DFT results

| crystal | symmetry | system | theory | remark | result |
|---|---|---|---|---|---|
| ZnCd2Se3 | Imm2, #44 | substitutional gold on the cadmium site (Au(Cd)), 1 in 10 | PET-MAD-S 1.6 (machine-learned potential) | - | ΔE_sub 2.2 eV |
| Ti3Sb(111) surface | Pm-3m, #221 | 7.1 Å film | PET-OMAD-S (machine-learned potential) | - | surface energy 1.4 J/m^2 |
| Ga6ScLa | P4/mmm, #123 | substitutional indium on the gallium site (In(Ga)) (next to 8 Ga and 4 La), 1 in 24 | r2SCAN-L | - | DOS within ~0.4 eV of EF 0.445 states/eV per atom |
| Ta2Mo2CN | P-3m1 | B substituting for C, 1 in 4 | HSEsol | - | DOS within ~0.4 eV of EF 0.411 states/eV per atom |
| FeMn2As(110) surface | F-43m, #216 | 4.0 Å film | HISS | doubtful | vacuum work function 3.7 eV |
| PdNiCu | I4mm | - | EAM (force field) | without LO-TO splitting | maximum zone-center phonon frequency (no LO-TO splitting) 235 1/cm |
| ScY2C | C2/c, #15 | - | HSEsol | - | theoretical band-gap energy 0.0 eV |
| W2SeTe3 | P-3m1, #164 | neutral tungsten-on-tellurium antisite (W(Te)) (site 1 of 3), 48-atom cell, from the pure elements | mBEEF | doubtful: it includes the strain energy of another functional's geometry | formation energy E_f 4.7 eV |
| Cu6Pd2Au3Pt | I4mm, #107 | - | EAM (force field) | doubtful: it relaxed to a cell whose proportions differ from the given one's by over 8% | Voigt–Reuss–Hill shear modulus 39.94 GPa; Young's modulus (Voigt–Reuss–Hill average) 109.5 GPa; ω_max(Γ) of the simulation cell 223.9 1/cm; formation energy referenced to the P4/mmm phases of Pt2PdCu3 and Au2PdCu3 29.49 meV atom⁻¹; isotropic Poisson ratio (VRH) 0.371; longitudinal wave speed cL in a polycrystal 3.748 km s⁻¹ |
| Ca3MnNiO6 | R-3c | neutral Ni-on-Mn antisite, 44-atom cell, from the pure elements | hybrid DFT (HSE06) | not the ground state; doubtful: it includes the strain energy of another functional's geometry | formation energy E_f 2.8 eV |
| Zn2GeSi2O8 | C2/m, #12 | neutral silicon-on-zinc antisite (Si(Zn)), 39-atom cell | SOGGA11-X | - | theoretical HOMO-LUMO gap 4.022 eV |
| CdCN2 | R-3m, #166 | substitutional ruthenium on the cadmium site (Ru(Cd)), 1 in 8 | PET-OMAD-S (machine-learned potential) | - | ΔE_sub 1.7 eV |